formula	space group	system	theory	remark	CBM effective mass [m_e]
Sc3SbSe2Te4	Pm, #6	-	BEEF-vdW	-	0.79
Li12As2BiP	Imm2, #44	-3.6% uniaxial deformation along [010], cell otherwise fixed	DFT (r2SCAN)	-	0.29
CGa4Cl6O	R3m	-	DFT (LDA)	-	1.06
LiHS	Pmc21	-	GLLB-SC	-	0.54
ordered Mg1.5Zn0.5TiSiO6	P1, #1	at the lattice parameters of Mg3ZnGe2Si2O12	DFT (PBEsol)	doubtful	3.62
SiSSe	P2_1/c, #14	uniaxial [001] strain of +1%	GLLB-SC	-	0.79
PtSi2O4	P2_1/c, #14	-	r2SCAN+rVV10	-	0.67
ordered Ga0.25Al0.75Sb	P-43m, #215	-	GLLB-SC	-	0.12
KBiSTe	Cm	-	DFT (r2SCAN)	-	0.39
Cs2ZnSi	Cmcm, #63	under biaxial strain of -3% in the (001) plane	HSEsol+SOC	-	0.48
RbCaSbCl6	P312, #149	-	hybrid DFT (HSE06)	-	1.21
Cs2SnBrCl3I2	Aem2, #39	-	DFT (r2SCAN)	-	0.44